Task: estimate the optB88-vdW//rev-vdW-DF2 result for the surface reaction (CH3)3CN(ads) + O(ads) → CH3C(CH2)(CH3)N(ads) + OH(ads) on Mo(110) (remark: the same calculation in rev-vdW-DF2 missed its lab check).
Answer: Ea relative to separately adsorbed reactants 1.66 eV

Q: What does rev-vdW-DF2 give for the surface reaction CHCHC(O)CHCCHC(ads) + O(ads) → CCHC(O)CHCCHC(ads) + OH(ads) on Ru(0001) (remark: this method missed its lab check)?
A: The Ea relative to separately adsorbed reactants is 1.44 eV.

Q: What does RPBE//rev-vdW-DF2 give for the surface reaction RhCl3(ads) + Si(ads) → RhCl2(ads) + SiCl(ads) on Rh(111) (remark: the barrier may be too low, as DFT didn't follow the whole path; the top lies below the separated reactants or products)?
A: The Ea relative to separately adsorbed reactants is -0.10 eV.

Q: What does r2SCAN+rVV10//rev-vdW-DF2 give for the reaction IrF2* + H* → IrF* + HF* on Ir(211) (remark: the same calculation in rev-vdW-DF2 missed its lab check)?
A: The Ea relative to separately adsorbed reactants is 0.89 eV.

Task: estimate the r2SCAN+rVV10//rev-vdW-DF2 result for the surface reaction CH3N(C)CH2CHCH2(ads) + O(ads) → CH3N(C)CH2CCH2(ads) + OH(ads) on Ni(111) (remark: the same calculation in rev-vdW-DF2 missed its lab check).
Answer: Ea relative to separately adsorbed reactants 1.26 eV

Q: What does optB88-vdW//rev-vdW-DF2 give for the reaction Ta(N(CH3)2)5* + H* → Ta(N(CH3)2)4* + HN(CH3)2* on Al-terminated Al3Ta(110) (remark: the same calculation in rev-vdW-DF2 missed its lab check; the saddle is only one stage's, and another may be higher; a lower minimum lies just before the saddle; DFT didn't follow the whole path)?
A: The Ea relative to separately adsorbed reactants is 0.84 eV.

Task: estimate the r2SCAN+rVV10//rev-vdW-DF2 result for the reaction CH3CN* + O* → CH2CN* + OH* on Cu(111) (remark: the same calculation in rev-vdW-DF2 missed its lab check; a lower minimum lies just before the saddle).
Answer: Ea relative to separately adsorbed reactants 0.22 eV

Task: estimate the RPBE//rev-vdW-DF2 result for the surface reaction CH3C(CH3)N(ads) + O(ads) → CH3C(CH2)N(ads) + OH(ads) on Co(0001).
Answer: Ea relative to separately adsorbed reactants 1.04 eV

Q: What does r2SCAN+rVV10//rev-vdW-DF2 give for the W(110) surface reaction step Al(CH3)3Cl(s) + WOCl3(s) → Al(CH3)2Cl(s) + WO(CH3)Cl3(s), with (s) denoting an adsorbed surface species (remark: the same calculation in rev-vdW-DF2 missed its lab check; a bond is so stretched that an adsorbate may be little more than its pieces; the barrier may be far too high, as the path may not begin at the reactant's lowest pose; only an estimate, as no saddle converged; further bonds break past the saddle)?
A: The Ea relative to separately adsorbed reactants is 3.46 eV.

Task: estimate the r2SCAN+rVV10//rev-vdW-DF2 result for the step in which adsorbed TiI4 and adsorbed AlCl3 react to give adsorbed AlCl3I and adsorbed TiI3 on Al-terminated Al3Ti(110) (remark: the same calculation in rev-vdW-DF2 missed its lab check; may include the slab's own magnetism; the program warned about an electronic state; only an estimate, as no saddle converged).
Answer: Ea relative to separately adsorbed reactants 1.64 eV